{"compound": "C₁₃H₁₅N₂O₅PS", "space_group": "P1̄", "method": "r2SCAN+rVV10", "mean Bader charge (C) [e]": 0.35, "mean Bader charge (H) [e]": 0.11, "mean Bader charge (P) [e]": 3.33, "mean Bader charge (O) [e]": -1.27, "mean Bader charge (N) [e]": -1.02, "mean Bader charge (S) [e]": -1.08}
{"compound": "GdOsB₄", "space_group": "Pbam", "method": "DFT-r2SCAN", "shear modulus [GPa]": 193, "Young's modulus [GPa]": 457, "Poisson ratio": 0.18, "density [g/cm³]": 10.5, "hydrostatic bulk modulus [GPa]": 240, "universal anisotropy index": 0.04}
{"compound": "YSc₃Mg₄", "space_group": "P4/mmm", "method": "DFT-r2SCAN", "log moment slope with log volume": 1.48, "hydrostatic bulk modulus [GPa]": 49.4}
{"compound": "Sc3PS2", "space_group": "Immm", "method": "DFT-r2SCAN", "volume [Å³/atom]": 18.1}